DFT results

optB88-vdW//rev-vdW-DF2 gives the reaction H2* + Br* → HBr* + H* on Mo(111) (remark: not checked against measurements) a reaction energy with each species adsorbed separately of 1.60 eV.
r2SCAN+rVV10//rev-vdW-DF2 predicts that the surface step RuH2(PF3)4* + H* → RuH(PF3)4* + H2* on the (0001) face of ruthenium (remark: this method puts whole depositions too far uphill; an adsorbed state has a lower form, perhaps behind a barrier; a bond is so stretched that an adsorbate may be little more than its pieces) has a reaction energy with each species adsorbed separately of -1.62 eV.